Within r²SCAN, double perovskite Ba$_2$ZnOsO$_6$ is found to have an atomic volume of 13.2 Å^3/atom. Nb$_3$SeBr$_7$ [P3m1] was studied in r²SCAN+rVV10, where its phonon free energy at 50 K equals 29 meV atom⁻¹, its phonon free energy at 100 K equals 24 meV atom⁻¹, its phonon free energy at 200 K equals 4 meV atom⁻¹, its phonon free energy at 298 K equals -28 meV atom⁻¹, its phonon free energy at 600 K equals -168 meV atom⁻¹ and its phonon free energy at 1000 K equals -413 meV atom⁻¹. BaCoTeO$_6$ [C2] was studied in r²SCAN+U and HSE06 (remark: signs depend on the cell's orientation), where its piezoelectric charge constant (d$_{34}$) equals 0.8 pC/N and its piezoelectric charge constant (d$_{36}$) equals 0.7 pC/N. Cs$_3$AgF$_7$ [P4/mbm] was studied in r²SCAN (remark: has imaginary modes; without LO-TO splitting), where its highest phonon wavenumber at q = 0 (without LO–TO splitting) equals 613 1/cm.